Compound; Symmetry; Functional; Remark; Result
TlAlTe2; I4/mcm, #140; r²SCAN+rVV10; -; V/N 31.0 Å^3/atom
Cd2GeSe4; I-42m, #121; r²SCAN+rVV10; -; "rigidity modulus 13 GPa; Young's modulus of elasticity 34 GPa"
ErCrTeO6(10-13); P-31c, #163; r²SCAN+U; may be polar; surface formation energy 1.40 J/m^2
Li4CaZn2; R-3m, #166; r2SCAN; -; formation energy -0.08 eV per atom